{"formula": "gas-phase ligand-exchange reaction Nb(CH₃)₃Cl₂ + Si₂H₆ → NbH(CH₃)₂Cl₂ + CH₃SiH₂SiH₃", "xc": "CCSD(T)//ωB97X-D3(BJ)", "remark": "not checked against measurements", "enthalpy of reaction at 298 K [kJ mol⁻¹]": -3.2}
{"formula": "gas-phase reaction NbO(NEtMe)3 → NbO(NEtMe)2 + NEtMe", "xc": "a collision-limit estimate on r2SCAN-D4//PBE0-D3(BJ)", "remark": "not checked against measurements", "log10 of the upper limit to the high-pressure-limit rate constant (s⁻¹) at 200 °C": -15.1, "log10 of the upper limit to the high-pressure-limit rate constant (s⁻¹) at 300 °C": -8.8, "log10 of the upper limit to the high-pressure-limit rate constant (s⁻¹) at 400 °C": -4.4}
{"formula": "O-site N dopant in a-In₂O₃", "case": "at an O site with original In–O bond lengths of 2.04, 2.05 and 2.10 Å", "xc": "DFT-r2SCAN", "remark": "a learned potential made the glass; not checked against measurements, and a related check on crystals missed; one site in one model; may include the glass's own relaxation", "(+/-) defect level above the top of the valence band [eV]": 1.29}
{"formula": "bromellite (beryllium monoxide)", "case": "fluorine atom occupying an oxygen lattice site, charge state +1", "xc": "DFT-PBEsol", "distance between F and its 3 nearest Be neighbours [Å]": 1.80, "spring constant along the F–Be axis for each of the 3 nearest Be atoms [eV/Å²]": -0.7, "F–Be distance (4th nearest Be atom) [Å]": 1.88, "F–Be stretching force constant for the 4th nearest Be atom [eV/Å²]": -1.7}
{"formula": "bare amorphous InGaZnO4", "case": "F atom (bonded to 2 Zn of the surface) of reacted ClF3 (split into ClF2 (on In and O) and F (on Zn)), coverage 0.86 per nm²", "xc": "r2SCAN ΔSCF on r2SCAN+rVV10 geometries", "remark": "not checked against measurements; one small patch, and a learned potential made the glass; other products may be lower", "F 1s BE shift (ref. average of the inequivalent Cl-bonded F atoms in ClF₃ gas) [eV]": -3.35, "initial-state part of the F 1s shift (relative to F bonded to Cl in gaseous ClF3, the mean over its unlike such atoms) [eV]": -2.16, "final-state (screening) part of the F 1s shift (relative to F bonded to Cl in gaseous ClF3, the mean over its unlike such atoms) [eV]": -1.19}
{"formula": "cubic ruthenium monoaluminide", "sg": "Pm3̄m", "case": "free-standing [100] NW (diameter 0.82 nm), 12-atom Al₆Ru₆ repeat unit", "xc": "PBEsol on rescaled r2SCAN geometries", "remark": "not checked against measurements", "formation energy per atom relative to the parent bulk crystal at 0 K [eV atom⁻¹]": 1.142, "excess energy per unit nominal surface area at 0 K [J m-2]": 2.86}
{"formula": "wurtzite AlN with Ca on 4.17% of the cation sites and O on 4.17% of the anion sites", "case": "fully relaxed Al₄₆Ca₂N₄₆O₂ supercell, one special quasi-random structure", "xc": "r2SCAN+rVV10", "effective coordination number (ECN) of Al": 4.0, "average bond length of Al [Å]": 1.890, "effective coordination number (ECN) of Ca": 4.0, "average bond length of Ca [Å]": 2.212, "effective coordination number (ECN) of N": 3.9, "average bond length of N [Å]": 1.892}
{"formula": "dissociation of gaseous Mg(NH₂)₂ into Mg(NH₂) and NH₂", "xc": "ωB97M-V//ωB97X-D3(BJ)", "remark": "not checked against measurements", "bond dissociation energy D_0 [eV]": 3.68}
{"formula": "gas-phase ion-pair formation e⁻ + MoCp2H2 → MoCpH2⁺ (rearranged) + Cp⁻ + e⁻", "xc": "B2GP-PLYP-D3(BJ)//ωB97X-D3(BJ)", "remark": "not checked against measurements", "thermochemical reaction threshold ΔE(0 K) [eV]": 10.20}
{"formula": "V_O defect in the interface region of a-Al₂O₃ on a-InGaZn₄O₇", "case": "in the amorphous Al₂O₃, 0.2 Å away from interface 1", "xc": "HISS", "remark": "one site in one model; a metastable level in HSE06; a nearby site is lower; a lower state of another sort isn't counted; the same calculation in HSE06 missed its lab check", "(+1/0) charge transition level above the VBM of amorphous InGaZn₄O₇ [eV]": 2.94}
{"formula": "*CH₂ → *CH + *H over Ru(101̄5)", "xc": "harmonic transition-state theory on optB88-vdW//rev-vdW-DF2", "remark": "the same calculation in rev-vdW-DF2 missed its lab check on barriers", "log10 k_fwd (s⁻¹) at 200 °C": 10.5, "log10 k_fwd (s⁻¹) at 300 °C": 11.0, "log10 k_fwd (s⁻¹) at 400 °C": 11.3, "300 °C reverse rate constant per site at unit coverages, log10(k/s⁻¹)": 5.4}
{"formula": "subsurface C interstitial in Nb(110)", "case": "C coverage of 1.6 atoms/nm², most favorable site at most 2.15 Å beneath the surface", "xc": "BEEF-vdW on rescaled rev-vdW-DF2 geometries", "remark": "the same calculation in rev-vdW-DF2 missed its lab check on pure metals", "reaction energy for CH₄(g) → C(absorbed) + 2 H₂(g) (negative if exothermic) [eV]": 0.41, "E_rel with respect to C_ads [eV]": -0.02}
{"formula": "single Ir atom on unsupported 1H-phase MoSe₂ monolayer with one Mo atom removed", "case": "where the atom settles on the sheet", "xc": "r2SCAN+rVV10", "QTAIM charge of Ir [e]": 0.08, "Hirshfeld spin moment of Ir [μB]": 0.09, "spin moment of the whole cell (N↑ − N↓) [μB]": 3, "shortest Ir–Se distance d_min [Å]": 2.28}
{"formula": "(2×2) phase of fcc-site O on Ir(111) at 1/4 ML coverage", "case": "surface O atom (bonded to Ir, and to W of the adsorbate; 0.8 Å above the adsorbate-free surface's top heavy atom) beside reacted WCl6 (split into Cl5W (on Ir and O) and Cl (on Ir)), adsorbed at a surface density of 0.98 × 10¹⁴ per cm²", "xc": "RPBE ΔSCF on r2SCAN+rVV10 geometries", "remark": "its lab check passed, but had no case like this; other products may be lower", "O 1s core-electron binding energy (CEBE) from EF on a scale anchored to one measured line [eV]": 530.64}
{"formula": "low-k organosilicate glass (SiCOH) with a 1:3 CH3:Si ratio (Si₃₀C₁₀O₅₅H₃₀ supercell)", "case": "reaction Si-O + HF → Si-F + H-O of one molecule with one Si-O bond, one representative site, d(Si–O) = 1.61 Å, ∠Si–O–Si = 132°, attacked Si bound to 4 O, leaving O to 2 Si", "xc": "PBE0-D3(BJ) on r2SCAN+rVV10 geometries", "remark": "the glass is a bond-switching model", "calculated zone-centre energy gap of the cell prior to the molecule's arrival [eV]": 8.00, "calculated cell bandgap at the Γ point with the molecule adjacent, prior to reaction [eV]": 8.04, "calculated band gap Eg of the simulation cell (Γ point, product) [eV]": 7.99}
{"formula": "bilayer of WSSe (S-W-Se from the bottom) on MoSSe (Se-Mo-S from the bottom) in AbA BcB stacking", "case": "stacking written from the bottom layer up, anion sites capitalized, lattice mismatch fully accommodated by strain", "xc": "rev-vdW-DF2", "remark": "not checked against measurements", "out-of-plane potential difference (top minus bottom, in vacuum) [mV]": -55.7, "rigid-layer shear mode frequency [cm^-1]": 18.4, "interlayer breathing mode frequency in the rigid-layer approximation [cm^-1]": 30.9}